Computed values

* α-quartz silica, carbon–lithium defect pair (C_O–Liᵢ), total magnetic moment 2 μB for q = +1 and 1 μB for q = 0, metastable configuration at q = 0: DFT-HSE06 (remark: the pair isn't bound at some charges) total mass-weighted distortion ΔQ (+1/0) 1.87 amu^½ Å, maximum ionic displacement between the +1 and 0 charge states 0.24 Å
* anatase (titanium dioxide), substitutional vanadium impurity at the titanium site, N↑ − N↓ equivalent to 0 μB at q = +1 and 1 μB at q = 0: DD-r²SCAN total mass-weighted distortion ΔQ (+1/0) 1.95 amu^½ Å, maximum ionic displacement between the +1 and 0 charge states 0.15 Å
* aluminum nitride, carbon–vacancy defect pair (C_N–v_Al), total magnetic moment 0 μB for q = -2 and 1 μB for q = -3, metastable configuration at q = -2: DFT-HSE06 (remark: the pair isn't bound at some charges) total mass-weighted distortion ΔQ (-2/-3) 1.33 amu^½ Å, maximum ionic displacement between the -2 and -3 charge states 0.15 Å
* zinc-blende Si₀.₅Ge₀.₅, antimony–vacancy defect pair (Sb_Si–v_Si), chemically ordered alloy, total spin moment of 1 μ_B in the 0 charge state and 2 μ_B in the -1 charge state: DD-r²SCAN (remark: the same atoms are lower as another defect; the spin is unsure) total mass-weighted distortion ΔQ (0/-1) 2.48 amu^½ Å, maximum ionic displacement between the 0 and -1 charge states 0.13 Å
* cadmium telluride, substitutional zirconium impurity at the cadmium site (Zr_Cd), N↑ − N↓ equivalent to 0 μB at q = +2 and 1 μB at q = +1: DD-r²SCAN total mass-weighted distortion ΔQ (+2/+1) 3.05 amu^½ Å, maximum ionic displacement between the +2 and +1 charge states 0.07 Å
* rhombohedral lanthanum aluminate [#167], substitutional nitrogen impurity at the oxygen site (N_O), total magnetic moment 0 μB for q = +3 and 1 μB for q = +2, metastable configuration at q = +2: DFT-r2SCAN (remark: it has rearranged away from the named sites; one charge is never the lowest (negative U)) total mass-weighted distortion ΔQ (+3/+2) 5.05 amu^½ Å, maximum ionic displacement between the +3 and +2 charge states 0.61 Å
* gallium arsenide, arsenic–hydrogen defect pair (As_Ga–Hᵢ), N↑ − N↓ equivalent to 1 μB at q = 0 and 0 μB at q = -1: DD-r²SCAN (remark: one charge is never the lowest (negative U)) total mass-weighted distortion ΔQ (0/-1) 1.35 amu^½ Å, maximum ionic displacement between the 0 and -1 charge states 0.05 Å
* monoclinic HfO2 [P21/c], vacancy of Hf next to interstitial H, net spin 0 μB at charge +1 and 1 μB at charge 0, in a metastable form at charge 0: DFT-r2SCAN total mass-weighted distortion ΔQ (+1/0) 5.16 amu^½ Å, maximum ionic displacement between the +1 and 0 charge states 0.68 Å